Simulation summary

Within DFT (PBEsol), the (100) face of SrAl4 [I4/mmm, no. 139] (8.8 Å thick film) is found to have a surface energy σ of 0.9 J/m2.

The (010) surface of InGaN2 [Cm] (8.4 Å film) was studied in DFT (PBEsol), where its surface energy σ equals 1.5 J/m2.

As measured, Au (Fm-3m) has a mean surface energy of 1.4 J/m² (solid-vapor). The (001) face of gold [Im-3m, no. 229] (5.0 Å thick film) was studied in EAM (force field), where its surface energy σ equals 0.7 J/m2.

Within r2SCAN meta-GGA, the (11-20) face of In2GaAsSb2 [P3m1, no. 156] (4.4 Å thick film) is found to have a surface energy σ of 0.4 J/m2.

The (0001) face of β-germanium nitride [P6_3/m, no. 176] (4.6 Å thick film) was studied in PW91 (remark: doubtful: it includes the strain energy of another functional's geometry), where its surface energy σ equals 1.9 J/m2.

The (11-20) face of TiWC2 [R-3m, no. 166] (7.6 Å thick film) was studied in DFT-LDA, where its surface energy σ equals 3.7 J/m2.

The (110) face of Fe2PtCo [Pmmm, no. 47] (6.3 Å thick film) was studied in DFT (PBEsol), where its surface energy σ equals 2.2 J/m2.

The (010) face of ordered Mg0.5Hg0.25Zn0.25O [Amm2, no. 38] (15.9 Å thick film) was studied in PBE+D3 (remark: doubtful: it includes the strain energy of another functional's geometry), where its surface energy σ equals 0.9 J/m2.